DFT (PBEsol) run on monoclinic Ca2ZnO3 (No. 12) finished: incompressibility = 131 GPa
r2SCAN+D3(BJ) run on hexagonal RePtMo2S8 (No. 187) finished: incompressibility = 52 GPa
DFT (PBEsol) run on TiWMo2Si8 (Pmmm) finished: incompressibility = 202 GPa
rVV10 run on trigonal Ti4S3Se3Te2 (No. 156) finished: incompressibility = 36 GPa